At the optB88-vdW on rev-vdW-DF2 geometries level, an ordered monolayer of the thiol C11H24S (R-SH → RS* + H*, R = undecyl, H* on a surface anion) on pristine AlN(10$\bar{1}$0) (packing density 4.32 molecules/nm², 2 per supercell) (remark: this kind of calculation missed its lab check; such changes were mostly too negative) shows a change in work function after coating, taken as the vacuum-level step with band bending neglected of -0.46 eV.

At the rev-vdW-DF2 level, an ordered monolayer of the sulfonic acid C8H18O3S (R-SO3H → RSO3* + ½ H2, R = octyl) on bare Ir(111) (3.93 molecules per nm², 1 per cell) (remark: this kind of calculation missed its lab check; such changes were mostly too negative) shows a work function change upon coating of -0.39 eV.

According to BEEF-vdW on rev-vdW-DF2 geometries, an ordered monolayer of the carboxylic acid C5H10O2 (R-COOH → RCOO* + H*, R = butyl, H* on a surface anion) on pristine (001) facet of monoclinic-phase ZrO$_2$ (packing density 3.73 molecules/nm², 1 per supercell) (remark: this kind of calculation missed its lab check; such changes were mostly too negative; the surface may rebuild to a lower form; includes a rearrangement of the surface) has a change in work function after coating, taken as the vacuum-level step with band bending neglected of -1.45 eV.

At the BEEF-vdW on rev-vdW-DF2 geometries level, an ordered monolayer of the sulfonic acid C6H6O3S (R-SO3H → RSO3* + ½ H2, R = phenyl) on bare Au(111) (3.92 molecules per nm², 2 per cell) (remark: this kind of calculation missed its lab check; such changes were mostly too negative; without the herringbone reconstruction) shows a work function change upon coating of -1.29 eV.

At the r2SCAN+rVV10 on rev-vdW-DF2 geometries level, an ordered monolayer of the thiol C4H10S (R-SH → RS* + H*, R = butyl, H* on a surface anion) on clean β-Ga$_2$O$_3$ (010) surface (packing density 1.46 molecules/nm², 1 per supercell) (remark: this kind of calculation missed its lab check; such changes were mostly too negative) shows a change in work function after coating, taken as the vacuum-level step with band bending neglected of -1.52 eV.

According to r2SCAN+rVV10 on rev-vdW-DF2 geometries, an ordered monolayer of the amine C12H27N (R-NH2 → RNH2*, R = dodecyl) on bare tetragonal SrTiO3(001), SrO-ended (packing density 3.3 molecules/nm², 1 per supercell) (remark: this kind of calculation missed its lab check; such changes were mostly too negative) has a change in work function after coating, taken as the vacuum-level step with band bending neglected of 0.27 eV.

At the r2SCAN+rVV10 on rev-vdW-DF2 geometries level, an ordered monolayer of the amine C4H11N (R-NH2 → RNH2*, R = butyl) on bare Re(0001) substrate (packing density 5.08 molecules/nm², 1 per supercell) (remark: this kind of calculation missed its lab check; such changes were mostly too negative) shows a work function change upon coating of -3.20 eV.

According to BEEF-vdW on rev-vdW-DF2 geometries, an ordered monolayer of the alkyne C8H6 (Si-H* + R-C≡CH → Si-CH=CHR*, R = phenyl) on Si(110) with every atop Si site capped by one H atom (packing density 3.19 molecules/nm², 2 per supercell) (remark: this kind of calculation missed its lab check; such changes were mostly too negative) has a change in work function after coating, taken as the vacuum-level step with band bending neglected of -0.65 eV.

At the BEEF-vdW on rev-vdW-DF2 geometries level, an ordered monolayer of the alkyne C6H10 (R-C≡CH → RCC* + ½ H2, R = butyl) on bare Ag(111) substrate (packing density 5.56 molecules/nm², 2 per supercell) (remark: this kind of calculation missed its lab check; such changes were mostly too negative) shows a work function change upon coating of -1.54 eV.

According to r2SCAN+rVV10 on rev-vdW-DF2 geometries, an ordered monolayer of the amine C10H6F17N (R-NH2 → RNH2*, R = 1H,1H,2H,2H-perfluorodecyl) on bare rutile GeO2(110) (3.74 molecules per nm², 2 per cell) (remark: this kind of calculation missed its lab check; sensitive to the slab's thickness; such changes were mostly too negative) has a change in work function after coating, taken as the vacuum-level step with band bending neglected of -1.93 eV.

At the r2SCAN+rVV10 on rev-vdW-DF2 geometries level, an ordered monolayer of the aminosilane C10H17NSi (O-H* + R-SiMe2(NMe2) → O-SiMe2R* + HNMe2, R = phenyl) on hydroxylated rutile SnO2(110), with 4.7 terminal OH and 4.7 bridging OH per nm² (packing density 2.33 molecules/nm², 1 per supercell) (remark: this kind of calculation missed its lab check; sensitive to the slab's thickness; such changes were mostly too negative) shows a change in work function after coating, taken as the vacuum-level step with band bending neglected of -0.28 eV.

At the r2SCAN+rVV10 on rev-vdW-DF2 geometries level, an ordered monolayer of the phosphonic acid C12H27O3P (R-PO(OH)2 → RPO3H* + H*, R = dodecyl, H* on a surface anion) on bare La$_2$O$_3$(0001) in its hexagonal polymorph (packing density 2.99 molecules/nm², 2 per supercell) (remark: this kind of calculation missed its lab check; such changes were mostly too negative; protons moved, so the layer isn't quite the equation's product; includes a rearrangement of the surface) shows a change in work function after coating, taken as the vacuum-level step with band bending neglected of -0.51 eV.

According to optB88-vdW on rev-vdW-DF2 geometries, an ordered monolayer of the alcohol C12H26O (R-OH → RO* + ½ H2, R = dodecyl) on bare Rh(111) (4.02 molecules per nm², 1 per cell) (remark: this kind of calculation missed its lab check; such changes were mostly too negative; noisy by about 0.05 eV) has a work function change upon coating of -1.40 eV.

At the r2SCAN+rVV10 on rev-vdW-DF2 geometries level, an ordered monolayer of the carboxylic acid C7HF5O2 (R-COOH → RCOO* + ½ H2, R = pentafluorophenyl) on pristine RuAl(110) (packing density 3.19 molecules/nm², 2 per supercell) (remark: this kind of calculation missed its lab check; r2SCAN+rVV10's magnetism here may be an artefact; such changes were mostly too negative) shows a work function change upon coating of 0.19 eV.

At the rev-vdW-DF2 level, an ordered monolayer of the sulfonic acid C10H5F17O3S (R-SO3H → RSO3* + ½ H2, R = 1H,1H,2H,2H-perfluorodecyl) on bare Co(0001) (2.72 molecules per nm², 1 per cell) (remark: this kind of calculation missed its lab check; such changes were mostly too negative) shows a work function change upon coating of -0.85 eV.

According to r2SCAN+rVV10 on rev-vdW-DF2 geometries, an ordered monolayer of the phosphonic acid C8H19O3P (R-PO(OH)2 → RPO3H* + ½ H2, R = octyl) on bare TiC(100) (3.57 molecules per nm², 1 per cell) (remark: this kind of calculation missed its lab check; such changes were mostly too negative) has a work function change upon coating of -0.13 eV.